DFT results

A neutral C interstitial (C_{i}) in zirconium chromium nitride (ZrCr2N3) in Fmmm (cell size N_atoms = 24) was studied in WC, where its DOS within ~0.4 eV of E_F equals 0.386 states/eV per atom, its near-E_F spin polarization equals -4.94 %, its net spin magnetic moment per cell equals 1.511 μ_B and its maximum local spin moment equals 2.552 μ_B. Within LAK, Si substituting for Al (SiAl) in intermetallic MoCrAl in I4mm (20% Si doping) is found to have a DOS within ~0.4 eV of E_F of 0.670 states/eV per atom. The (110) surface of NbTe4 in P4/mcc (13.8 Å film) was studied in PBE (remark: doubtful: it includes the strain energy of another functional's geometry), where its γ_surf equals 0.25 J/m². Within r2SCAN+D4, Cs6TeSF2 in Fm-3m is found to have an average electron effective mass of 0.29 m₀. Within r2SCAN, Pt substituting for Ni in Ni2B in I4/mcm (1 in 16) is found to have a DOS within ~0.4 eV of E_F of 0.608 states/eV per atom. A (001)-oriented surface of θ-Al2O3 (film thickness 11.0 Å) was studied in rigid-ion Morse (force field), where its γ_surf equals 2.45 J/m². When Al2O3 (phase not stated) is measured, the mean surface energy is 0.905 J/m² (polycrystal). Within PBE, zirconium vanadium nitride (Zr2VN3) in P-3m1 is found to have a DOS within ~0.4 eV of E_F of 0.511 states/eV per atom, a near-E_F spin polarization of 18.82 % and a maximum local spin moment of 0.593 μ_B. A (010)-oriented surface of titanium iridium silicide (TiIrSi2) in Pmc2_1 (film thickness 14.0 Å) was studied in r2SCAN+rVV10, where its work function equals 4.79 eV. Within r2SCAN, Cd substituting for Al (CdAl) in indium aluminum nitride (In2AlN3) in P3m1 (site fraction 1/4) (remark: doubtful: the moment doesn't fit the electron count, so bands are partly filled on this k-mesh) is found to have a net spin magnetic moment per cell of 0.802 μ_B and a maximum local spin moment of 0.147 μ_B. BiSbI6 in R3 was studied in PBE+D3, where its calculated bandgap energy equals 2.13 eV. Within LDA, Al12As9SbP2 in Pm is found to have a hole eff. mass (directional harmonic avg.) of 0.246 m₀. A (110)-oriented surface of intermetallic Ru2CoCu in Pmmm (film thickness 6.3 Å) was studied in SevenNet-l3i5 (machine-learned potential), where its γ_surf equals 1.92 J/m².